Computed values

Calculations on ZrIn₂Tl₂Te₄ in P1̄, #2 with SCAN0 yield a computed band gap E_g of 1.22 eV. Calculations on Se(Te) in NbTeBr₃ in P2/c, #13 (sublattice concentration 1/8) with MACE-MPA-0+D3(BJ) (machine-learned potential) yield a ΔE_sub of -0.47 eV. With HSE06, we obtain for neutral V(Al) in AlCu₂Y₃ in P4/mmm, #123 (24-atom simulation cell) a D(E) averaged from about 0.4 eV below to about 0.4 eV above E_F of 0.592 states/eV per atom. Calculations on the (100) surface of TaZrC₂ in P4/nmm, #129 (film 6.4 angstroms in thickness) with r2SCAN yield an average nearest-neighbor distance of 2.143 Å, a film thickness (nucleus to nucleus) of 4.799 Å and a shortest interatomic distance d_min of 2.097 Å. Calculations on PtVTi₂N in Cmmm, #65 with r2SCAN yield a computed band gap E_g of 0.00 eV. With HSE06, we obtain for Hg(Al) (next to 5 Al and 6 Cu) in η2-CuAl (sublattice concentration 1/15) a D(E) averaged from about 0.4 eV below to about 0.4 eV above E_F of 0.165 states/eV per atom. Calculations on the (100) surface of CuCoTi₆ in I4/mmm, #139 (film 4.2 angstroms in thickness) with EAM (force field) yield a surface energy per unit area of 1.51 J/m². Calculations on Pt₄BaB₄ in I4/m, #87 with r2SCAN yield a cell parameter a of 8.494 Å, a unit-cell parameter c of 3.540 Å, a volumetric mass density of 12.49 g/cc, an average nearest-neighbor distance of 2.240 Å and a shortest interatomic distance d_min of 2.109 Å. Calculations on La4PtPd3 in Pmm2 with PBEsol yield an incompressibility of 79 GPa. With r2SCAN, we obtain for Cl substituting for Te in Cu2ZnGeTe4 in I-4 (1 in 16) a ΔE_sub of -0.28 eV. Calculations on Ni(Co) in AlCoBe₄ in F4̄3m, #216 (sublattice concentration 1/8) with r2SCAN yield a cell parameter a of 5.945 Å, a doped-site bond distance d_avg, averaged over the 16 nearest neighbours of 2.506 Å and a lattice volume change on a per-atom basis of 0.447 %. With r²SCAN+D3(BJ), we obtain for the (100) surface of Ga4AlP4As in I-4m2 (7.8 Å film) an electron affinity (EA) of 4.09 eV. Calculations on Sc(Ti) in In₂Cu₄TiMg in P4/mmm, #123 (sublattice concentration 1/4) with r2SCAN yield a D(E) averaged from about 0.4 eV below to about 0.4 eV above E_F of 0.329 states/eV per atom. Calculations on neutral Bᵢ in In₄AuPd in P4/mmm, #123 (24-atom simulation cell) with r²SCAN-L yield a D(E) averaged from about 0.4 eV below to about 0.4 eV above E_F of 0.329 states/eV per atom. With HSE12s, we obtain for CrTiP in P6̄2m, #189 a computed band gap E_g of 0.00 eV. Calculations on Cl(O) in γ-dinickel orthosilicate (sublattice concentration 1/16) with HISS yield a cell spin magnetic moment of 15 Bohr magnetons.